First-principles data

With HISS, we obtain for an unsaturated bond on Si coordinated by three O atoms close to where nitrided SiO2 meets the Si(001) surface (5.9 Å into the amorphous SiO2 from interface 1) (remark: one site in one model; one charge is only metastable; the same calculation in HSE06 missed its lab check) a defect level (0/-1) above EV of silicon of 2.24 eV.

Calculations on a silicon dangling bond with one oxygen and two silicon neighbors close to the interface of a HfO2/SiO2 bilayer on Si(001) (model 2) (0.6 Å into the Si from interface 1, the upper (001) face of Si against SiO2) with TASK (remark: one site in one model; one charge is only metastable; the same calculation in HSE06 failed its lab check) yield a defect level (+1/0) above EV of silicon of -0.15 eV.